BiNiF5 (space group C2/c) by r²SCAN+U => conduction-band effective mass along b 1.2 mₑ, effective electron mass in the c direction 6.8 mₑ, me* (⊥ bc) 27 mₑ
InNbB₂O₆ (space group Pmn2₁, #31) by r2SCAN => atomic volume 14.1 Å³ per atom
GaPSeS₃ (space group P1, #1) by HSE06 => calculated bandgap 3.14 eV
La₅MgGa₄ (space group P4/mmm, #123) by r2SCAN => average partial charge on lanthanum by Bader partitioning 1.12 e, average partial charge on magnesium by Bader partitioning -0.48 e, average partial charge on gallium by Bader partitioning -1.28 e
K3LiNp2O6 (space group C2/m) by r2SCAN => me* (DOS) 15 mₑ, Nc at 300 K 1.5e+21 cm⁻³, CB1–CB2 separation within the CBM spin channel 0.00 eV, hole mass 48 mₑ, hole DOS effective mass 25 mₑ, effective density of states in the valence band at 300 K 3.1e+21 cm⁻³
Li₄FeSi₂O₇ (space group Cc, #9) by HSE06 => largest absolute integrated magnetization in any Fe atomic sphere 3.33 μB
YPd₂Au₈ (space group C2/m, #12) by r2SCAN => CIELAB lightness 79, a* (CIELAB colour) 2, b* value 6, chroma C* 6
Hf₂Cu₇ (space group C2/m, #12) by r2SCAN => unscreened plasma frequency 3.69 eV, root-mean-square Fermi velocity 3.56 ×10⁵ m/s, ρ0 × λ 14.2 ×10⁻¹⁶ Ω m², lowest Drude plasma frequency 3.18 eV, maximum plasma energy ħω_p 4.17 eV, resistivity scaling figure of merit ρλ for the best axis 11.1 ×10⁻¹⁶ Ω m²